Q: What does TASK give for V_O–S complex near the a-SiO2/a-InGaZnO4 interface, model 2 (in the amorphous InGaZnO4, 1.3 Å away from interface 2) (remark: one site in one model; the glass itself may hold the carrier; the passivant doesn't stay bonded at the defect; includes a wider rearrangement of the stack; an unsure charge correction; its depth differs with its charge; the same calculation in HSE06 missed its lab check)?
A: The transition level above valence band of amorphous InGaZnO4 (+6/+4) is 0.95 eV.

Q: What does r2SCAN give for N_O near the a-Al2O3/a-InGaZnO4 interface (a-Al2O3 side, 5.2 Å from interface 2, site with 3 Al nearest neighbors) (remark: one site in one model; a metastable level in HSE06; the glass itself may hold the carrier; includes a wider rearrangement of the stack; not converged with the cell's size; the same calculation in HSE06 missed its lab check)?
A: The transition level above valence band of amorphous InGaZnO4 (+2/+1) is 1.22 eV and the transition level above valence band of amorphous InGaZnO4 (+1/0) is 1.12 eV.